compound & symmetry & system & functional & result \\
\hline
Zr3S3Se2Te & P3m1 & -0.8% biaxial strain in the (0001) plane & r2SCAN+D3(BJ)+SOC & D(E) averaged from about 0.2 eV below to about 0.2 eV above E$_{F}$ 0.177 states/eV per atom; elastic strain energy 1.273 meV per atom; ⟨σ$_{∥}$⟩ (tension positive) -1.010 GPa \\
BaAg2GaGe & I-4m2 & - & LDA+SOC & D(E) averaged from about 0.2 eV below to about 0.2 eV above E$_{F}$ 0.541 states/eV per atom \\
NiAu$_{3}$ intermetallic & P4/mmm & -1.5% biaxial strain in the (001) plane & DFT-r2SCAN & D(E) averaged from about 0.2 eV below to about 0.2 eV above E$_{F}$ 0.562 states/eV per atom; ⟨v$_{F}$⟩ 5.392 10⁵ m/s; elastic strain energy 1.535 meV per atom; ⟨σ$_{∥}$⟩ (tension positive) -0.954 GPa \\
WNi$_{4}$ intermetallic & I4/mmm & on the lattice of WRh4 & DFT-PBEsol & D(E) averaged from about 0.2 eV below to about 0.2 eV above E$_{F}$ 1.679 states/eV per atom; spin polarisation near the Fermi level -49.83 %; largest atomic spin magnetic moment 0.710 Bohr magnetons \\